DFT results

With DFT-r2SCAN, we obtain for an O atom (bonded to 2 In and 1 Ga; 2.50 Å from the defect) at interstitial H (charge -1; as H on metal; nearest metals Ga at 1.7 Å, In at 2.0 Å, In at 2.4 Å, In at 3.2 Å and Ga at 3.4 Å) in a-InGaZnO4 at a low density of 4.75 g/cm³ (remark: not checked against measurements; a learned potential made the glass; usually not the lowest form at this charge; without the cell's charged background, about 0.2 eV higher per unit of positive charge; with the core hole its sign may differ) an initial-state O 1s binding-energy shift (relative to its element's mean in the defect-free film) of -0.30 eV and an initial-state O 1s binding-energy shift (relative to the same atom without the defect) of -0.46 eV.